| Crystal | Space group | Case | Method | Result |
|---|---|---|---|---|
| N1 V2 Zn1 | R$\bar{3}$m | - | PET-OMat-S (machine-learned potential) | elastic constant C44 71.86 GPa; Poisson's ratio (Hill average) 0.262; longitudinal speed of sound in a polycrystal 6.229 km/s; transverse speed of sound in a polycrystal 3.535 km/s; elastic Debye temperature 513.0 K |
| Au1 La1 P2 Zn1 | P3m1 | in the LaAuZnAs$_2$ lattice | AM05 | density of states within about 0.2 eV of the Fermi level 0.040 states/eV per atom |
| L12 Ni$_3$Fe | - | uniaxial [110] strain of -3% | r²SCAN | density 9.006 g/cm³; mean distance to the nearest neighbour 2.410 Å; shortest distance from Fe to its first shell of neighbours 2.410 Å; longest distance from Fe to its first shell of neighbours 2.487 Å; mean transverse strain 0.802 % |
| Ag1 Ru2 W1 | Cmcm | - | PBEsol | elastic Debye temperature 343.6 K |
| ScCu4Cd | F-43m | -2.4% biaxial strain in the (110) plane | r²SCAN | density 8.229 g/cm³; mean distance to the nearest neighbour 2.555 Å; shortest distance from Cu to its first shell of neighbours 2.411 Å; longest distance from Cu to its first shell of neighbours 2.524 Å; strain normal to the (110) plane 2.017 % |
| Ca1 S2 Se1 Te1 Zn3 | Pmm2 | - | HLE16 | mean electron mass 0.31 m_e |
| Ga1 N4 P1 Zn2 | I$\bar{4}$ | +3% (001) biaxial strain | PBEsol+U | energy relative to the unstrained cell 13.35 meV/atom; mean in-plane stress, positive in tension 6.899 GPa |
| Ag1 Al2 Cu1 Se4 | I$\bar{4}$2m | - | HSE06 | theoretical band gap 1.8 eV |
| Ge1 Si2 | I4$_1$/amd | uniaxial [100] strain of -1% | HSE06 | theoretical smallest direct gap 1.047 eV |
| B1 BaO | - | +0.5% (001) biaxial strain | PET-OMat-S (machine-learned potential) | volume 22 Å³/atom |
| ReMoSSe3 | P3m1 | - | HSE06+D3(BJ) | elastic constant C33 89.91 GPa; elastic constant C44 35.22 GPa; Poisson's ratio (Hill average) 0.192 |
| Au3 Cs3 I3 K1 Rb2 | Cm | - | PBEsol | lowest optical phonon at the zone centre (negative if imaginary) 27.90 cm⁻¹; mean electronic relative permittivity 3.372; long-wavelength refractive index (mean over directions) 1.836 |
| BaSrCa2Ge2 | Pmn21 | - | SevenNet-l3i5+D3(BJ) (machine-learned potential) | shear modulus (Hill average) 15.67 GPa; Young's modulus (Hill average) 41.17 GPa; Poisson's ratio (Hill average) 0.313; longitudinal speed of sound in a polycrystal 3.791 km/s; transverse speed of sound in a polycrystal 1.976 km/s; elastic Debye temperature 209.4 K |
| P4 Sr3 Zn2 | C2/m | - | GAM | volume 23 Å³/atom |
| Rh1 Sn1 | P6$_3$/mmc | - | PET-MAD-S 1.6 (machine-learned potential) | lowest optical phonon at the zone centre (negative if imaginary) 137.2 cm⁻¹ |
| Mg2CdHgTe4 | P3m1 | +1% biaxial strain in the (0001) plane | PBEsol | volume 34 Å³/atom |
| C3 Hf1 Ta2 V1 | R3m | - | PBEsol | density of states within about 0.2 eV of the Fermi level 0.620 states/eV per atom; shear modulus (Hill average) 82.56 GPa; Young's modulus (Hill average) 222.7 GPa; elastic constant C11 447.6 GPa; elastic constant C12 128.1 GPa; elastic constant C13 171.1 GPa |
| ordered Ga$_{0.4}$Al$_{0.6}$As | Cm | - | LDA | hole mass (harmonic mean over directions) 0.175 m_e |
| Ba2 Cu1 Ge6 Pd1 | Amm2 | - | r²SCAN | energy of formation -0.5 eV/atom |
| Al2 Cr1 | P6/mmm | - | HISS | theoretical band gap 0.0 eV |
| ordered Nb$_{0.875}$Ta$_{0.125}$ | I4/mmm | - | OFR2 | volume 18 Å³/atom |
| Ba1 Ni2 O7 Pb2 | I4/mmm | in the BaNi$_2$Sn$_2$O$_7$ lattice | HISS | largest spin moment on one atom 1.772 μB |
| Cu2 Mg1 Sc3 | P4/mmm | in the MgSc$_3$Ru$_2$ lattice | PBEsol | phonon-limited resistivity at 300 K 34 μΩ cm |
| C1 Si6 Sn3 | Imm2 | under an applied pressure of 4 GPa | PBEsol | volume 21 Å³/atom |